Calculated properties

LAK on r²SCAN geometries predicts that an O atom (bonded to 2 In and 2 Zn; 3.79 Å from the defect) at interstitial H (charge -1; as a hydroxyl; nearest metals Zn at 2.3 Å, In at 2.6 Å, Zn at 2.9 Å, In at 2.9 Å and Ga at 2.9 Å) in amorphous InGaZnO4 of low density (5.53 g/cm³) (remark: such values missed their lab check; a learned potential made the glass; metals trap two of the electrons, and in HSE06 such forms are almost never as stable as charge +1) has a ¹⁷O QCC (C_Q) of 1.69 MHz.